4H-SiC:O (P63mc, [O] = 3.0×10²¹ cm⁻³, 6.25% of C sites), ordered neutral dopant array, h-type site with 4 silicon neighbours, undoped r2SCAN cell, mirror (m) site symmetry, no spin-orbit coupling by HSE06 on r2SCAN geometries (remark: not checked against measurements; the structure may be peculiar to so small a cell; another form is close in energy, and other methods may prefer it; the conduction band edge is ill-defined) => energy of the lowest split conduction-band-edge level in the doped crystal relative to the undoped edge -2.980 eV, lowest-sublevel spectral weight of the split conduction band minimum (CBM) 9 %, shift with doping of the next-to-lowest level of the split conduction band minimum (CBM) -0.217 eV, spectral weight carried by the second-lowest level arising from the conduction-band-edge splitting 19 %, doping-induced shift of the third-lowest CBM sublevel 0.112 eV, spectral weight of the third-lowest split conduction-band-edge level 43 %
Ni1 Si2 in Fm-3m, no. 225, Ti_Si, Δμi ≤ 0 and vacancy E_f ≥ 0 as the only bounds on the rich limits, no limits from other compounds by RPBE on r2SCAN geometries (remark: not checked against measurements) => dissolution energy of Ti from bulk Ti (Ni-rich) -1.03 eV, dissolution energy of Ti from bulk Ti (Si-rich) -0.56 eV
ZrCl4 adsorbate on hydroxylated α-phase Al2O3(1-102) with surface densities of 4.1 nm⁻² terminal OH and 4.1 nm⁻² bridging OH, associative (non-dissociative) adsorption at 0.82 nm⁻² by HSE06-D3//r2SCAN+rVV10 (remark: not checked against measurements; a bond of the surface opens) => E_slab+ads − E_slab − E_ads,free -3.76 eV
Ge(100) 2×1 with both atoms of every dimer bearing one H, etch step Br(g) → Br (on its neighbour Ge), with none of the surface's bonds parted (the first reaction of Br• near the Ge-Ge back bond of (*Ge)GeBr3; once the site has reacted with 2 HBr), 1.28 nm^2 surface supercell by r2SCAN+rVV10 (remark: this method missed its lab check on barriers; a barrierless path may exist; a lower path may exist; another bond may react more easily; its electronic state is in doubt; semilocal DFT tends to lower or remove radicals' barriers; the etchant has already bound at the start; the saddle covers only part of the step; the saddle may be that of another motion) => transition-state energy relative to the final state, ETS − EFS 0.07 eV
bare β-Si3N4(10-10), etch step *NH + HCl(g) → Cl (on 1 Si) + *NH-H (HCl splitting its H-Cl bond; once the site has reacted with 1 HCl), 1.32 nm² cell by r2SCAN+rVV10 (remark: not checked against measurements; other bonds change too) => energy change on forming the product from the separated reactants -4.13 eV
hydrolytic splitting of the Ge–Ge bond of the Ge model cluster Ge(GeH3)2(OH)-GeH3 in water with the help of H3PO4, 3 additional explicit water molecules, 1 M etchant, direct pathway without adduct formation by ωB97M-V/C-PCM//B3LYP-D4 (remark: this method missed its lab check; ωB97M-V's barriers for Ge and SiGe are far above those from measured etch rates) => Gibbs free energy barrier at 25 °C (largest rise from the reactants or any preceding minimum) 163.1 kJ mol⁻¹, log10 of the pseudo-first-order Eyring rate constant per bond in s⁻¹ at 25 °C and 1 mol/L etchant -15.8
reaction Ni(tmeda)Cl2* + Al(CH3)2* → Ni(tmeda)Cl* + Al(CH3)2Cl* on Ni(111), tmeda: tetramethylethylenediamine by harmonic transition-state theory on rev-vdW-DF2 (remark: this method missed its lab check on barriers; a bond is so stretched that an adsorbate may be little more than its pieces; a pose with a barely broken bond is lower; the path may rise further; only an estimate, as no saddle converged) => log10 kb (s⁻¹ per site, unit coverages) at 300 °C 5.0
Ru 2-atom cluster supported on TiN(111) with a complete NH layer occupying the next layer of N sites, lowest total energy among the structures sampled, no cluster-surface reaction by RPBE (remark: the same calculation in r2SCAN+rVV10 missed its lab check; the intact adatom is only metastable; rests on an intact structure that is metastable against reacting with the surface; an idealized termination) => energy released per atom when isolated adatoms aggregate into the cluster (positive if exothermic) -0.03 eV, E_detach (one atom to an isolated adatom) -0.06 eV
B4 ZnO, N_i, defect conc. 1E20/cm3, q = +1, 2 unpaired e⁻, directional avg., excl. free-carrier scattering by r2SCAN + T-matrix and Boltzmann transport (remark: this method missed its lab check on dopants that give free carriers; the defect's scattering is probably a little low; leaves out scattering by the defect's spin or reorientation; rough, as an atom is too loosely held to be harmonic) => relative lowering of the 300 K lattice thermal conductivity 26 %, increase in thermal resistivity at 300 K 7.2 m K/kW
a shorted capacitor of tetragonal (P4mm) PbZr0.5Ti0.5O3 (001) between Ni(001) electrodes, 16 cation planes thick, ending in (Zr,Ti)O2 below and PbO above, ordered alloy, fcc Ni strained to fit the film, single domain by PBEsol on r2SCAN+rVV10 geometries (remark: not checked against measurements; an interface reacted; carriers spilled into the film in r2SCAN+rVV10, so barriers and fields reflect a pinned band edge, not the interface; such voltages were far off in lab checks, mostly with the wrong sign) => (φn^top − φn^bottom)/e at zero displacement field 0.43 V
near-interfacial V_O in an amorphous La2O3/SiO2 bilayer, both layers amorphous, a-SiO2 side, 0.3 Å from interface 1, local coordination 2 La + 1 Si by HSE (remark: one site in one model; this method missed its lab check) => Fermi-contact term A_iso for Si-29, atom of highest spin density, q = +1 -689.7 MHz
hexagonal La2O3, V_O-V_O, charge +1, spin 1/2, on the O site with 6 La at a mean 2.73 Å and the O site with 4 La at a mean 2.39 Å, about Cs symmetry, nucleus: La with 6 O at 2.33 to 2.74 Å, 6.94 Å from the atom with the most spin by HSE => net unpaired spin inside the atomic Voronoi polyhedron 0.084 electrons, site-projected net spin of s character (PAW sphere) 0.002 electrons, PAW-sphere p spin population of the atom 0.006 electrons, d contribution to the site's PAW-sphere spin magnetisation 0.015 electrons, f-orbital spin population in the atom's PAW sphere 0.003 electrons